When a neutral Th-on-Pt antisite defect in Pt2 Th1 in Fd$\bar{3}$m (24 atoms/cell) is calculated with r2SCAN, the density of states N(E) averaged over approximately E$_F$ ± 0.4 eV is 0.778 states/eV per atom.

We ran PBE+D3(BJ) on WMo3S5Se3 in Pm and found that its calculated maximum gap around the Fermi energy is 0.742 eV and its calculated energy gap between occupied and unoccupied states is 0.742 eV.

We ran PBEsol on C2 Ta3 W1 in P3m1 and found that its density of states N(E) averaged over approximately E$_F$ ± 0.4 eV is 0.316 states/eV per atom.

We ran PBE on a neutral H interstitial in C5 Hf1 Ta4 in C2/m (30-site supercell, all Δμ = 0 relative to the elemental phases) (remark: doubtful: it includes the strain energy of another functional's geometry) and found that its energy of formation is 1.99 eV.